GAM predicts that Sc4SnBi in #74 has a theoretical band gap of 0.0 eV. r²SCAN predicts that SrPtTe in #63 has a theoretical band gap of 0.0 eV. HISS+SOC predicts that a LaAgPb(11-20) slab in #186 (film thickness 4.9 Å) has a theoretical band gap of 0.3 eV. r²SCAN gives BaSr3S2H4 in #8 a theoretical band gap of 2.3 eV.